Computed values

[HSE06 hybrid DFT] interstitial H near the interface of nitrided SiO2 on 4H-SiC(11-20), 1.5 Å into the amorphous SiO2 from interface 2, bonded to 1 N at charge +1, bonded to 1 Si at charge -1, Fermi level at the VBM of 4H-SiC, against H2 molecules (remark: one site in one model; the defect moves or rebonds away from this site; not checked against measurements): formation energy (charge 0) = 2.09 eV
[RPBE//rev-vdW-DF2] CHNC(CH₃)NC on Rh(111) (remark: the same calculation in rev-vdW-DF2 missed its lab check): formation energy (against CH4(g), NH3(g) and H2(g)) = 6.36 eV
[r2SCAN+rVV10//rev-vdW-DF2] Mo(cyclo[CCHCHCHCHCH]) adspecies on the (111) surface of molybdenum (remark: the same calculation in rev-vdW-DF2 missed its lab check): formation energy (against Mo(s), CH4(g) and H2(g)) = 5.20 eV
[HISS] O vacancy near the SiO₂/GaN interface, polar faces of GaN, 1.8 Å into the amorphous SiO2 from interface 2, the N face, (000-1), of GaN against SiO2, at a site bonded to 1 Ga + 1 Si, Fermi level at the VBM of GaN, against O2 molecules (remark: one site in one model; not checked against measurements): formation energy (charge 0) = 4.28 eV
[r2SCAN meta-GGA] F on O's site in amorphous In-Ga-Zn oxide (In:Ga:Zn = 3:1:1), at an O site originally bonded to Zn at 2.00 Å, Zn at 2.06 Å, In at 2.12 Å, In at 2.21 Å, Fermi level at the conduction band minimum, against ½F2 and ½O2 (remark: a learned potential made the glass; not checked against measurements; one site in one model; in a larger cell the conduction band may take its electrons): formation energy (charge -1) = 0.61 eV
[RPBE//rev-vdW-DF2] P2 adsorbed on Si-terminated MnP-type RhSi(011) (axes b < a < c) (remark: the same calculation in rev-vdW-DF2 missed its lab check): formation energy (against PH3(g) and H2(g)) = -0.88 eV
[DD-PBE0] interstitial O in amorphous In-Ga-Zn oxide (In:Ga:Zn = 10:1:1), at a site where it rests at charge 0 as a peroxide ion, with O bonded to In at 2.18 Å, In at 2.26 Å, and O bonded to In at 2.16 Å, In at 2.22 Å, Fermi level at the conduction band minimum, against ½O2 (remark: a learned potential made the glass; not checked against measurements, and a related check on crystals missed; one site in one model): formation energy (charge 0) = 1.09 eV, formation energy (charge -2) = -0.51 eV
[DD-PBE0] interstitial F in amorphous In-Ga-Zn oxide (In:Ga:Zn = 2:1:1), at a site where it rests at charge -1 as a fluoride ion, with F bonded to Ga at 2.05 Å, In at 2.41 Å, Fermi level at the conduction band minimum, against ½F2 (remark: a learned potential made the glass; not checked against measurements; one site in one model): formation energy (charge -1) = -2.88 eV
[RPBE//rev-vdW-DF2] CCCHCCHO on Cu(111) (remark: the same calculation in rev-vdW-DF2 missed its lab check): formation energy (against CH4(g), H2O(g) and H2(g)) = 10.25 eV
[r2SCAN+rVV10//rev-vdW-DF2] CNC(CH₃)NC adsorbed on the Co/Si-terminated CoSi(100) surface (remark: the same calculation in rev-vdW-DF2 missed its lab check; the slab's lower magnetic state isn't used): formation energy (against CH4(g), NH3(g) and H2(g)) = 6.98 eV
[DD-PBE0] Cl interstitial in amorphous Ga-Zn-O (Ga:Zn = 1:1), at a site where it relaxes in charge state -1 to a chloride ion with Cl–Zn bond lengths of 2.39, 2.46 and 2.75 Å, Fermi level at the CBM, relative to ½Cl₂ (remark: a learned potential made the glass; not checked against measurements; one site in one model): formation energy (charge -1) = -1.35 eV
[HSE06 hybrid DFT] O-vacancy defect near the Al₂O₃–4H-SiC(0001) interface, 2.9 Å into the amorphous Al2O3 from interface 1, the Si face, (0001), of 4H-SiC against Al2O3, at a site bonded to 3 Al, Fermi level at the VBM of 4H-SiC, against O2 molecules (remark: one site in one model; not checked against measurements): formation energy (charge +1) = 5.22 eV, formation energy (charge 0) = 6.12 eV
[r2SCAN meta-GGA] fluorine substituting for oxygen in amorphous indium gallium oxide with In:Ga = 1:5, relative to half a molecule each of F₂ and O₂, electron chemical potential at the CBM, O site with original nearest neighbours Ga at 1.83, 1.85 Å and In at 2.13 Å (remark: a learned potential made the glass; not checked against measurements; one site in one model; the ion has left its site, so it's more like an interstitial near a neutral vacancy): formation energy (charge -1) = 1.09 eV
[RPBE//rev-vdW-DF2] CH₂CNC adsorbed on the Al-terminated RuAl(100) surface (remark: the same calculation in rev-vdW-DF2 missed its lab check): formation energy (against CH4(g), NH3(g) and H2(g)) = 6.09 eV
[r2SCAN+rVV10//rev-vdW-DF2] Ti(CH3CH(CH3)O)3(NH) adsorbed on N/Ti-terminated TiN(100) (remark: the same calculation in rev-vdW-DF2 missed its lab check): formation energy (against Ti(s), CH4(g), H2O(g), NH3(g) and H2(g)) = -0.51 eV
[HISS] Cl on O's site in amorphous InGaZnO4 (cooled at 3 K/ps), at an O site originally bonded to Ga at 1.84 Å, In at 2.06 Å, In at 2.12 Å, Fermi level at the conduction band minimum, against ½Cl2 and ½O2 (remark: a learned potential made the glass; not checked against measurements; one site in one model; the ion has left its site, so it's more like an interstitial near a neutral vacancy; includes a lasting rearrangement of the glass): formation energy (charge -1) = 3.63 eV